First-principles data

- YInN₂ [P4/nmm]: DFT-PBE (remark: doubtful) static dielectric constant 65.8
- ordered MoSe₀.₂₅Te₁.₇₅ [P3m1], +1% [1-100] uniaxial strain, lateral dimensions fixed: DFT (LDA) theoretical min. direct gap 0.613 eV